Calculations on a self-trapped hole in Ba2GaGeN [P21/m] with r2SCAN+rVV10 (remark: no self-trapped carrier was found) yield a polaron stabilization energy of 0.00 eV.
Calculations on a self-trapped hole (STH) in orthorhombic MgAl2O4 [Cmcm, orthorhombic] with r2SCAN meta-GGA yield a polaron stabilization energy of 0.88 eV, an Et − Ev of 2.38 eV, a lattice distortion energy of 1.50 eV and a migration barrier of 0.05 eV.
With r2SCAN meta-GGA, we obtain for a small electron polaron in orthorhombic CaZnO2 [Pna21, orthorhombic] (remark: no self-trapped carrier was found) a polaron stabilization energy of 0.00 eV.
Calculations on a self-trapped hole (STH) in monoclinic Sr2InTaO6 [P21/c, monoclinic] with r2SCAN meta-GGA yield a polaron stabilization energy of 0.59 eV, an Et − Ev of 1.72 eV and a lattice distortion energy of 1.13 eV.
With r2SCAN meta-GGA, we obtain for a self-trapped hole in δ′-SrSiO3 [P21/c] a polaron stabilization energy of 1.01 eV, an Et − Ev of 2.61 eV and a lattice distortion energy of 1.60 eV.
With r2SCAN meta-GGA, we obtain for a self-trapped hole (STH) in chalcopyrite ZnSiP2 [I-42d, tetragonal] (remark: no self-trapped carrier was found) a polaron stabilization energy of 0.00 eV.
With r2SCAN+rVV10, we obtain for a self-trapped hole (STH) in orthorhombic Ag2SnTe2S [Cmc21, orthorhombic] (remark: no self-trapped carrier was found) a polaron stabilization energy of 0.00 eV.
With r2SCAN+rVV10, we obtain for a self-trapped electron in SnHPO4 [P21/c] a polaron stabilization energy of 0.52 eV, a depth of the level below the bottom of the conduction band of 2.10 eV, a lattice distortion energy of 1.58 eV and a migration barrier of 0.05 eV.
With r2SCAN+rVV10, we obtain for a self-trapped hole (STH) in zinc blende MgSe a polaron stabilization energy of 0.11 eV, an Et − Ev of 0.68 eV and a lattice distortion energy of 0.57 eV.
Calculations on a self-trapped hole in CsGaSe3 [P21/c] with r2SCAN+rVV10 yield a polaron stabilization energy of 0.16 eV, an Et − Ev of 0.68 eV, a lattice distortion energy of 0.52 eV and a migration barrier of 0.08 eV.
Calculations on a small electron polaron in monoclinic Cu2HgSiTe3S [Cm, monoclinic] with r2SCAN+rVV10 (remark: no self-trapped carrier was found) yield a polaron stabilization energy of 0.00 eV.
Calculations on a self-trapped hole (STH) in orthorhombic Ba3Ti2O7 [Fmm2, orthorhombic] with r2SCAN meta-GGA yield a polaron stabilization energy of 0.47 eV, an Et − Ev of 1.36 eV, a lattice distortion energy of 0.89 eV and a migration barrier of 0.15 eV.
With r2SCAN meta-GGA, we obtain for a self-trapped hole (STH) in monoclinic ScInF4 [C2/c, monoclinic] a polaron stabilization energy of 0.72 eV, an Et − Ev of 2.08 eV, a lattice distortion energy of 1.36 eV and a migration barrier of 0.04 eV.
Calculations on a small electron polaron in orthorhombic Mg2HgS3 [Fdd2, orthorhombic] with r2SCAN meta-GGA (remark: no self-trapped carrier was found) yield a polaron stabilization energy of 0.00 eV.
With r2SCAN+rVV10, we obtain for a self-trapped hole (STH) in monoclinic C10H10N2S6Zn [C2/c, monoclinic] a polaron stabilization energy of 0.18 eV, an Et − Ev of 0.65 eV and a lattice distortion energy of 0.47 eV.
Calculations on a small electron polaron in chalcopyrite AgAlTe2 with r2SCAN+rVV10 (remark: no self-trapped carrier was found) yield a polaron stabilization energy of 0.00 eV.
With r2SCAN+rVV10, we obtain for a self-trapped hole (STH) in monoclinic Tl3BSe3 [P21/m, monoclinic] (remark: no self-trapped carrier was found) a polaron stabilization energy of 0.00 eV.
With r2SCAN+rVV10, we obtain for a small electron polaron in rhombohedral Zn3In2Se6 [R3, rhombohedral] (remark: no self-trapped carrier was found) a polaron stabilization energy of 0.00 eV.
Calculations on a small electron polaron in rhombohedral Ba3Lu4O9 [R32, rhombohedral] with r2SCAN meta-GGA (remark: The perfect crystal gains by a distortion that a defect or a carrier set off in another calculation, so it is probably unstable at 0 K, and these numbers are for the undistorted form; no self-trapped carrier was found) yield a polaron stabilization energy of 0.00 eV.
Calculations on a self-trapped hole (STH) in orthorhombic Ba3Sc(CO3)F7 [Cmcm, orthorhombic] with r2SCAN meta-GGA yield a polaron stabilization energy of 1.40 eV, an Et − Ev of 3.29 eV and a lattice distortion energy of 1.89 eV.
With r2SCAN meta-GGA, we obtain for a small electron polaron in wurtzite AlAs (remark: no self-trapped carrier was found) a polaron stabilization energy of 0.00 eV.
With r2SCAN meta-GGA, we obtain for a self-trapped hole (STH) in monoclinic Ga7BN8 [Cm, monoclinic] (remark: no self-trapped carrier was found) a polaron stabilization energy of 0.00 eV.
Calculations on a small electron polaron in double perovskite Ba2CaTeO6 with r2SCAN meta-GGA yield a polaron stabilization energy of 0.78 eV, a depth of the level below the bottom of the conduction band of 2.32 eV and a lattice distortion energy of 1.54 eV.
Calculations on a self-trapped hole in BaAs2 [Pc] with r2SCAN+rVV10 (remark: no self-trapped carrier was found) yield a polaron stabilization energy of 0.00 eV.